{"compound": "GeBi3SbTe7", "space_group": "P3m1", "system": "+2.4% biaxial strain in the (0001) plane, other dimensions held", "method": "DFT (LDA)", "hole mass (harmonic mean over directions) [m_e]": 0.202}
{"compound": "GeSi11", "space_group": "Cm, no. 8", "method": "PET-OMat-S (machine-learned potential)", "formation energy [eV per atom]": 0.01}
{"compound": "Ti3P2Se3", "space_group": "P-62m, no. 189", "method": "DFT-r2SCAN", "density of states within about 0.2 eV of the Fermi level [states/eV per atom]": 0.347}
{"compound": "TiTaVSi6", "space_group": "P2, no. 3", "system": "uniaxial [010] strain of +3%", "method": "DFT-r2SCAN", "longest distance from Ta to its first shell of neighbours [Å]": 2.714, "mean transverse strain [%]": -0.397}
{"compound": "alpha-gallium nitride", "system": "(0001) in-plane biaxial strain of +1%", "method": "DFT-PBEsol", "strain normal to the (0001) plane [%]": -0.476}
{"compound": "C", "space_group": "Fd-3m", "method": "GW (G0W0@PBE)", "calculated band gap [eV]": 5.52, "experimental value": "band gap = 5.45 eV (diamond)"}
{"compound": "LaNiHgSi", "space_group": "Cmmm, no. 65", "system": "(001) in-plane biaxial strain of +2%", "method": "PET-OMat-S (machine-learned potential)", "energy relative to the unstrained cell [meV/atom]": 6.327, "mean in-plane stress, positive in tension [GPa]": 2.264}
{"compound": "Sc2BN3", "space_group": "P-3m1, no. 164", "method": "DFT-PBEsol", "density [g/cm³]": 4.281, "mean distance to the nearest neighbour [Å]": 2.068, "lattice constant a [Å]": 2.995, "lattice constant c [Å]": 7.125, "mean distance from the B site to its 6 nearest neighbours [Å]": 1.967}
{"compound": "NbFe6Si6", "space_group": "P6/mmm, no. 191", "method": "SevenNet-0 (machine-learned potential)", "volume [Å³ per atom]": 11.8}
{"compound": "Cu2RhCoAl4", "space_group": "P4/mmm", "method": "RPBE", "remark": "doubtful", "density of states within about 0.2 eV of the Fermi level [states/eV per atom]": 0.405}
{"compound": "WSTe", "space_group": "P-6m2, no. 187", "method": "DFT-r2SCAN", "remark": "doubtful: it includes the strain energy of another functional's geometry", "formation energy [eV per atom]": -0.42}
{"compound": "Ni", "space_group": "Im-3m", "method": "revPBE", "remark": "doubtful: it includes the strain energy of another functional's geometry", "energy relative to the fcc structure [meV/atom]": 99.71}
{"compound": "BeAu2", "space_group": "I4/mmm, no. 139", "method": "LAK", "remark": "doubtful: it relaxed to a cell whose proportions differ from the given one's by over 8%", "density of states within about 0.2 eV of the Fermi level [states/eV per atom]": 0.223, "mean Fermi velocity [10⁵ m/s]": 11.09}
{"compound": "Pb2SnGeS6", "space_group": "Amm2, no. 38", "method": "MACE-MPA-0 (machine-learned potential)", "remark": "doubtful: it relaxed to a cell whose proportions differ from the given one's by over 8%", "bulk modulus [GPa]": 14}
{"compound": "Na4Br3Cl", "space_group": "Pm-3m", "system": "+2% biaxial strain in the (001) plane", "method": "SCAN", "calculated smallest direct gap [eV]": 5.120}
{"compound": "L12 Ni3Fe", "system": "ε_biax = +3% in the (001) plane, all other strains zero", "method": "DFT (LDA)", "remark": "doubtful", "mean Fermi velocity [10⁵ m/s]": 2.653}